DFT results

B2 AuMg [Pm-3m], (110) surface, 13.8 Å film / PBE+D3 / E_vac − EF 4.12 eV
monoclinic Si4 V1 W1 [C2/m], (110) facet, 5.9 Å film / LDA / E_vac − EF 5.08 eV
NiAs-type CrSb [P63/mmc], (11-20) surface, 6.0 Å film / PBEsol / E_vac − EF 4.56 eV
hcp Y [P6_3/mmc], (10-10) facet, 9.3 Å film / PBE / E_vac − EF 3.34 eV; vs measured: Y (hcp, P63/mmc): work function 3.1 eV (polycrystal)
monoclinic Ge1 Si1 Ti1 [C2/c], (001) facet, 4.4 Å film / PW91 / E_vac − EF 3.64 eV
In3 Y1, slab model of the (111) surface, about 10 Å thick / PBE / E_vac − EF 3.97 eV
orthorhombic Co1 Fe1 Pd2 [Pmmm], (110) facet, 4.4 Å film / r2SCAN / E_vac − EF 4.72 eV
monoclinic ordered Hf0.5Ti0.5Se2 [C2/m], isolated sheet, 2 layers / PBE+D3(BJ) / E_vac − EF 5.30 eV
orthorhombic Cd1 Cs1 La1 N2 [Cmc2_1], (100) facet, 5.6 Å film / PBEsol / E_vac − EF 2.19 eV
Mg2 Pb1, slab model of the (110) surface, about 10 Å thick, with Cd for the outermost Pb / r2SCAN / E_vac − EF 3.84 eV
CrB-type NiB, (001) facet, 8.9 Å film / PBEsol / E_vac − EF 5.30 eV
P1 W1, slab model of the (100) surface, about 11 Å thick, with C for the outermost P / PBE / E_vac − EF 5.02 eV